Computed values

Within r²SCAN, amorphous Ta53Si47 oxide (remark: a learned potential made the glass) is found to have a zero-frequency dielectric constant of 8.93.